First-principles data

Calculations on rhombohedral Al7P6As [R3m] with PBEsol yield a static dielectric constant κ of 11. Calculations on trigonal HgCdMgS3 [P3m1] with PBEsol (remark: doubtful) yield a static dielectric constant κ of 12.